Computed values

rev-vdW-DF2 gives ordered Sn₀.₃₇₅Ge₀.₆₂₅Se₀.₈₇₅Te₀.₁₂₅ in Pm (+1.8% [100]/[010] shear strain) (remark: doubtful: the k-points may have missed a band edge, or a crossing of bands) an electron effective mass of 0.23 m_0.

PBE predicts that sodium nitrite (NaNO₂) in Imm2 (uniaxially strained by +1.6% along [010]) has an electron effective mass of 3.40 m_0.

optB88-vdW gives Ge2 Sc2 Te5 in P3̄m1 an electron effective mass of 0.53 m_0.

PBEsol predicts that Al1 La2 O6 Sc1 in P4/mbm has an electron effective mass of 0.68 m_0.

LDA gives Mg2SiO4 in P-3m1 (+2% uniaxial strain along [0001], other dimensions held) an electron effective mass of 0.41 m_0.

optB88-vdW gives C2 Si1 Ti1 in P3m1 (remark: doubtful) an electron effective mass of 0.95 m_0.

PBE+rVV10L predicts that ordered MoS₀.₂₅Se₁.₂₅Te₀.₅ in Pm (remark: doubtful) has an electron effective mass of 0.54 m_0.

revPBE+D3 gives sodium indate (NaInO₂) in R3̄m an electron effective mass of 0.28 m_0.

LDA+U gives MgCo7O8 in P3m1 (remark: not the ground state) an electron effective mass of 0.20 m_0.

PBE predicts that F8 K1 Sc1 Zn2 in Cm has an electron effective mass of 0.64 m_0.

GLLB-SC predicts that CuP2SbSe6 in P-31c (+1.6% biaxial strain in the (11-20) plane, other dimensions held) has an electron effective mass of 0.23 m_0.

PBEsol gives Pd3 Rb2 Te4 in Fddd an electron effective mass of 0.49 m_0.

PBE gives a nanosheet of germanium diiodide (GeI₂) an electron effective mass of 0.24 m_0.

PBEsol gives ordered In₀.₂₅Ga₀.₂₅Al₀.₅N in Pm ((010)-plane biaxial strain: +2.4%, cell clamped out of plane) an electron effective mass of 0.17 m_0.

PW91 gives Ba3ZrTi2O9 in Cmmm (remark: doubtful: the result may have an error that comes from the set-up or the analysis) an electron effective mass of 0.63 m_0.

MS2 gives ordered YAl₀.₅In₀.₅N₂ in I4̄m2 (remark: doubtful) an electron effective mass of 0.40 m_0.

r2SCAN predicts that AlGaO3 in R3c has an electron effective mass of 0.35 m_0.

r2SCAN predicts that Sn2Si3Ge5 in Imm2 (remark: doubtful) has an electron effective mass of 0.25 m_0.

WC predicts that a nanosheet of S1 Se1 Zr1 (under an in-plane biaxial strain of +1.5%) has an electron effective mass of 0.45 m_0.

PBE+U predicts that TiO2 in Fd-3m (-2.4% biaxial strain in the (001) plane) has an electron effective mass of 1.13 m_0. In experiments on unstrained TiO2 (anatase, I41/amd), the electron mass is 1 m_e (approximate).

r2SCAN gives ordered KTa₀.₅Nb₀.₅O₃ in R3m (ε_biax = +1.5% in the (0001) plane) an electron effective mass of 0.81 m_0.

LDA gives Al2 Ga3 In1 N6 in R3 (ε_biax = -1.5% in the (0001) plane) an electron effective mass of 0.21 m_0.

PBE+D3(BJ) gives AuGaBr4 in C2/m an electron effective mass of 0.50 m_0.

PBE gives wurtzite gallium arsenide in P6₃mc (at 2 gigapascals) an electron effective mass of 0.03 m_0. Experiment gives GaAs (F-43m) at ambient pressure an electron mass of 0.067 m_e (bulk).